Task: estimate the HSE06 hybrid DFT result for a (1 1 0) slab of ruthenia (RuO2) in C2/m (film 9.0 angstroms in thickness).
Answer: density of electronic states g(E) within roughly 0.2 eV on either side of the Fermi level 0.184 states/eV per atom

Task: estimate the HSE06 hybrid DFT result for a (1 0 0) slab of CoTa5 in C2/m (film 4.8 angstroms in thickness) (remark: doubtful: the cells may be in different spin or electronic states, so their differences needn't come from the stated change).
Answer: density of electronic states g(E) within roughly 0.2 eV on either side of the Fermi level 0.516 states/eV per atom